Computed values

Within r²SCAN, the O 1s core level of sinoite (Si2ON2) (reference: IrO2, in space group 136) is found to have a binding energy from the valence band top of 530.22 eV, a binding energy shift of 0.22 eV, an initial state part of the shift of -2.61 eV and a screening part of the shift of 2.82 eV. The In 3d5/2 core level of ordered In0.5Ga1.5O3 (P-1) was studied in HSE, where its binding energy from the valence band top equals 439.10 eV. The Bi 4f7/2 core level of tetradymite (Bi2Te2S) was studied in HSE, where its binding energy from the valence band top equals 156.13 eV. The Mg 2p core level of MgCdTe2 (I-42d) (reference: magnesium, in space group 194) was studied in r²SCAN, where its binding energy from the valence band top equals 49.68 eV, its binding energy shift equals 0.18 eV, its initial state part of the shift equals -0.80 eV and its screening part of the shift equals 0.98 eV. The C 1s core level of C16H12CoN2O6 (P21/c) (reference: graphite, in space group 194) was studied in r²SCAN, where its binding energy from the valence band top equals 284.68 eV, its binding energy shift equals 0.28 eV, its initial state part of the shift equals -0.70 eV and its screening part of the shift equals 0.98 eV. Within r²SCAN+U, the Sc 2p3/2 core level of orthorhombic perovskite CrScO3 is found to have a binding energy from the valence band top of 401.88 eV. Within r²SCAN, the O 1s core level of beta-TeO3 (reference: IrO2, in space group 136) is found to have a binding energy from the valence band top of 528.43 eV, a binding energy shift of -1.57 eV, an initial state part of the shift of -3.19 eV and a screening part of the shift of 1.62 eV. Within HSE, the Zr 3d5/2 core level of ZrPbO3 (Amm2) is found to have a binding energy from the valence band top of 178.16 eV. The Sb 3d core level of AlPd2Hf2Sb (I-42d) (reference: antimony, in space group 166) was studied in r²SCAN, where its binding energy from the valence band top equals 527.96 eV, its binding energy shift equals -0.24 eV, its initial state part of the shift equals -0.62 eV and its screening part of the shift equals 0.38 eV. Within r²SCAN, the Zn 2p core level of kesterite-type ZnCu2GeS4 (reference: zinc, in space group 194) is found to have a binding energy from the valence band top of 1021.95 eV, a binding energy shift of 0.15 eV, an initial state part of the shift of -0.83 eV and a screening part of the shift of 0.98 eV. The Sc 2p3/2 core level of orthorhombic ScGdO3 was studied in HSE, where its binding energy from the valence band top equals 397.33 eV. Within r²SCAN, the O 1s core level of VNbO4 (I41md) (reference: IrO2, in space group 136) is found to have a binding energy from the valence band top of 529.82 eV, a binding energy shift of -0.18 eV, an initial state part of the shift of -1.12 eV and a screening part of the shift of 0.94 eV. The Ge 3d core level of Ga2GeO5 (Pnnm) (reference: germanium, in space group 227) was studied in r²SCAN, where its binding energy from the valence band top equals 28.84 eV, its binding energy shift equals -0.52 eV, its initial state part of the shift equals -1.79 eV and its screening part of the shift equals 1.27 eV. The O 1s core level of MgCa3O4 (Pmmm) (reference: IrO2, in space group 136) was studied in r²SCAN, where its binding energy from the valence band top equals 527.67 eV, its binding energy shift equals -2.33 eV, its initial state part of the shift equals -4.18 eV and its screening part of the shift equals 1.85 eV. Within r²SCAN, the S 2p core level of chalcopyrite AlCuS2 (reference: 2H-TaS2, in space group 194) is found to have a binding energy from the valence band top of 162.28 eV, a binding energy shift of 1.47 eV, an initial state part of the shift of 0.56 eV and a screening part of the shift of 0.91 eV. The Sr 3d core level of Zn2Sr2Sb3 (C2/m) (reference: strontium, in space group 225) was studied in r²SCAN, where its binding energy from the valence band top equals 133.83 eV, its binding energy shift equals -0.37 eV, its initial state part of the shift equals -0.83 eV and its screening part of the shift equals 0.46 eV. Within HSE, the Sr 3d5/2 core level of V4Ag2SrO12 (P4/nbm) is found to have a binding energy from the valence band top of 129.66 eV. Within HSE, the Zn 2p3/2 core level of ilmenite-type TiZnO3 (R-3) is found to have a binding energy from the valence band top of 1015.90 eV. Within HSE, the Ba 3d5/2 core level of Y2BaO4 (Pnma) is found to have a binding energy from the valence band top of 773.08 eV. The C 1s core level of 4H-SiC (P63mc) was studied in HSE, where its binding energy from the valence band top equals 280.85 eV. Within HSE, the Bi 4f7/2 core level of Bi2TeO6 (Cmce) is found to have a binding energy from the valence band top of 155.23 eV. Within HSE, the Nb 3d5/2 core level of Ba2LaNbO6 (C2/m) is found to have a binding energy from the valence band top of 202.93 eV. The B 1s core level of MgB2C2 (Cmce) (reference: ZrB2, in space group 191) was studied in r²SCAN, where its binding energy from the valence band top equals 187.04 eV, its binding energy shift equals -0.86 eV, its initial state part of the shift equals -1.79 eV and its screening part of the shift equals 0.92 eV. The Ag 3d5/2 core level of stannite-type SnZnAg2S4 was studied in HSE, where its binding energy from the valence band top equals 364.97 eV. The Y 3d5/2 core level of 2H-YCuO2 (P63/mmc) was studied in HSE, where its binding energy from the valence band top equals 154.54 eV. The Sn 3d core level of kesterite SnZnCu2Se4 (reference: white tin, in space group 141) was studied in r²SCAN, where its binding energy from the valence band top equals 486.06 eV, its binding energy shift equals 1.16 eV, its initial state part of the shift equals 0.81 eV and its screening part of the shift equals 0.35 eV. The Ta 4f core level of TaCa3N3 (Cmcm) (reference: tantalum, in space group 229) was studied in r²SCAN, where its binding energy from the valence band top equals 22.62 eV, its binding energy shift equals 1.02 eV, its initial state part of the shift equals -0.14 eV and its screening part of the shift equals 1.16 eV. Within HSE, the Si 2p3/2 core level of Zn2BaSi2O7 (Cmcm) is found to have a binding energy from the valence band top of 98.53 eV. Within HSE, the Ni 2p3/2 core level of ThNiSn (F-43m) is found to have a binding energy from the valence band top of 850.15 eV. The B 1s core level of Sr7HfB6O18 (R-3) was studied in HSE, where its binding energy from the valence band top equals 187.94 eV. The Ba 3d5/2 core level of rhombohedral TiBaO3 (R3m) was studied in HSE, where its binding energy from the valence band top equals 772.41 eV. The Ti 2p core level of TiBi12O20 (I23) (reference: titanium, in space group 194) was studied in r²SCAN, where its binding energy from the valence band top equals 454.28 eV, its binding energy shift equals 0.48 eV, its initial state part of the shift equals -1.47 eV and its screening part of the shift equals 1.94 eV.